Calculated properties

Cs₆P₂Se₅S [Cm]
functional: r²SCAN
mixing energy relative to Cs₃PS₃ and Cs₃PSe₃ in the R3m structure: 0.843 meV per atom